Simulation summary

formula, symmetry, system, method, remark, result
Ni3Se4Te2, C2/m, -, SevenNet-l3i5 (machine-learned potential), -, shear modulus (Hill average) 19.77 GPa; Young's modulus (Hill average) 55.15 GPa; Poisson's ratio (Hill average) 0.395; longitudinal speed of sound in a polycrystal 4.017 km/s; transverse speed of sound in a polycrystal 1.673 km/s; elastic Debye temperature 209.3 K
CdHRb2Sb(010) surface, P21/m, 7.1 Å thick film, r2SCAN meta-GGA, -, electron affinity 1.6 eV
Cu2MgSrZn2(11-20) surface, P-3m1, 6.4 Å thick film, r2SCAN meta-GGA, -, mean distance to the nearest neighbour 2.635 Å; distance between the film's outermost nuclei 4.301 Å; shortest distance between two atoms 2.421 Å
AgBiCl6Rb2, I4/m, -, SG4, doubtful: it includes the strain energy of another functional's geometry, energy of formation -1.3 eV per atom
B4Nb2Sc(010) surface, Immm, 8.4 Å thick film, r2SCAN+rVV10, -, density of states within about 0.2 eV of the Fermi level 0.600 states/eV per atom
Bi2PbSeTe3, Pm, -, rev-vdW-DF2, -, volume 33 Å³ per atom
Sc2Se3, -, "Y atom occupying a Sc lattice site (YSc) in a sheet, substitution level 1/14", HSE06 hybrid DFT, -, calculated widest gap near the Fermi level 2.398 eV; calculated gap between filled and empty levels 2.398 eV
CaGeO3 wollastonite, P-1, "Au atom occupying a Ge lattice site (AuGe) (site 2 of 3), substitution level 1/6", r2SCAN meta-GGA, -, lattice constant a 7.195 Å; lattice constant b 7.451 Å; lattice constant c 8.151 Å; mean distance from the doped site to its 4 nearest neighbours 1.973 Å; change in volume per atom -1.893 %
Br2ClRb(010) surface, Cm, 5.1 Å thick film, GGA-PBEsol, -, mean distance to the nearest neighbour 2.643 Å; shortest distance between two atoms 2.458 Å
Br2CY2, R-3m, "isolated sheet, 2-layer stack", r2SCAN+D3(BJ), doubtful, hole mass (harmonic mean over directions) 0.837 m_e
ordered InP0.8Sb0.2, -, "(010) surface slab, approximately 11 Å thick, {110} in cubic notation, with arsenic replacing the outermost phosphorus", TASK, -, electron affinity 3.4 eV
CdI4V, -, "neutral vanadium vacancy (Vac_V) in a sheet, periodic cell with 36 atoms", r2SCAN meta-GGA, -, electron affinity 5.6 eV